Simulation summary

Crystal & Symmetry & Theory & Ge$_3$Si$_5$–Ge$_3$Sn$_5$ mixing energy (I-42m endmembers as reference) [meV atom⁻¹] \\
\hline
Ge3Sn4Si & I-42m & GFN1-xTB (tight binding) & 41.11 \\